We ran r2SCAN+rVV10 on an N atom (in C2H6N; bonded to 2 C, and to Ti of the surface) of reacted Hf(NMe2)4 (split into C6H18HfN3 (on O and Ti) and C2H6N (on Ti)) on bare rutile TiO2(110) (coverage 0.87 per nm²) (remark: other products may be lower) and found that its d_N-C is 1.45 Å, its N–Ti bond length to the surface is 1.88 Å and its height h above the top non-H atom of the adsorbate-free slab is 1.0 Å.

We ran r2SCAN+rVV10 on an N atom (in C9H17N2Zr; bonded to 2 C and Zr, and to In of the surface) of the adsorbed product of the step O-H* + ZrCp(NMe2)3 → O-Zr(C5H5)(NMe2)2* + HNMe2 on hydroxylated bixbyite In₂O₃(111) surface with 3.4 bridging OH groups per nm² (at a coverage of 0.56/nm²) (remark: the product may have lower forms) and found that its d_N-C is 1.47 Å, its d_N-Zr is 2.19 Å, its N–In bond length to the surface is 2.44 Å and its height h above the top non-H atom of the adsorbate-free slab is 0.8 Å.

We ran r2SCAN+rVV10 on an N atom (in C10H30N5Ta; bonded to 2 C and Ta; one of 3 alike) of reacted Ta(NMe2)5 (split into C8H24N4Ta (on Hf and O) and C2H6N (on Hf)) on bare (001) surface of monoclinic HfO₂ (at a coverage of 0.95/nm²) (remark: the surface is metastable, as it has a lower form; includes a rearrangement of the slab; other products may be lower) and found that its d_N-C is 1.45 Å, its d_N-Ta is 1.99 Å and its height h above the top non-H atom of the adsorbate-free slab is 2.5 Å.

When an N atom (in C16H40N4Ta, which has no bond to the surface; bonded to 2 C and Ta; one of 2 alike) of reacted Ta(NtBu)(NEt2)3 (turned into C16H40N4Ta (with H from the slab, with no bond to the surface)) on Ru(0001), with a full layer of H in fcc hollows (coverage 0.63 per nm²) is calculated with r2SCAN+rVV10 (remark: other products may be lower), the d_N-C is 1.47 Å, the d_N-Ta is 1.97 Å and the height h above the top non-H atom of the adsorbate-free slab is 4.5 Å.